Simulation summary

Task: estimate the r²SCAN result for MoNbTa₂ (Fm3̄m).
Answer: Ta-5d N(EF) per eV per Ta atom 0.78, Nb-4d N(EF) per eV per Nb atom 1.23 and Mo-4d N(EF) per eV per Mo atom 0.85

Task: estimate the r2SCAN+U result for FO₃Ti₂ (Pmn2₁).
Answer: Ti-3d N(EF) per eV per Ti atom 0.63, O-2p N(EF) per eV per O atom 0.039 and F-2p N(EF) per eV per F atom 0.024

Task: estimate the r²SCAN result for CaAg4 (I4/m).
Answer: Ca-3d N(EF) per eV per Ca atom 0.48 and Ag-4d N(EF) per eV per Ag atom 0.029

Q: What does r²SCAN give for AuCa₂Pt₂ (C2/c)?
A: The Ca-3d N(EF) per eV per Ca atom is 0.15, the Pt-5d N(EF) per eV per Pt atom is 0.16 and the Au-5d N(EF) per eV per Au atom is 0.071.

Task: estimate the r²SCAN result for B₂Nb₂Ru₅Sc (Cmmm).
Answer: Sc-3d N(EF) per eV per Sc atom 0.27, Nb-4d N(EF) per eV per Nb atom 0.45, Ru-4d N(EF) per eV per Ru atom 0.39 and B-2p N(EF) per eV per B atom 0.14

Task: estimate the r2SCAN+rVV10 result for Ce₃Sb₅Ti (P6₃/mcm).
Answer: Ce-5d N(EF) per eV per Ce atom 0.22, Ce-4f N(EF) per eV per Ce atom 0.72, Ti-3d N(EF) per eV per Ti atom 0.75, Sb-5s N(EF) per eV per Sb atom 0.009 and Sb-5p N(EF) per eV per Sb atom 0.28

Q: What does r²SCAN give for In₂Pd₈Se (P4/mmm)?
A: The Pd-4d N(EF) per eV per Pd atom is 0.22, the In-5s N(EF) per eV per In atom is 0.11, the In-5p N(EF) per eV per In atom is 0.086 and the Se-4p N(EF) per eV per Se atom is 0.46.

Task: estimate the r²SCAN result for Co₈Zn (I4/mmm).
Answer: Co-3d N(EF) per eV per Co atom 0.57 and Zn-3d N(EF) per eV per Zn atom 0.020

Task: estimate the r²SCAN result for IrMg₄ (I4/m).
Answer: Ir-5d N(EF) per eV per Ir atom 0.52

Task: estimate the r²SCAN result for InPt₂Ti₂ (P4₂/mnm).
Answer: Ti-3d N(EF) per eV per Ti atom 0.97, Pt-5d N(EF) per eV per Pt atom 0.17, In-5s N(EF) per eV per In atom 0.025 and In-5p N(EF) per eV per In atom 0.32

Task: estimate the r²SCAN result for In₃IrMg₄ (P4/mmm).
Answer: Ir-5d N(EF) per eV per Ir atom 0.37, In-5s N(EF) per eV per In atom 0.096 and In-5p N(EF) per eV per In atom 0.43

Task: estimate the r²SCAN result for FeGe₄Mg (I4/mcm).
Answer: Fe-3d N(EF) per eV per Fe atom 0.43, Ge-4s N(EF) per eV per Ge atom 0.034 and Ge-4p N(EF) per eV per Ge atom 0.13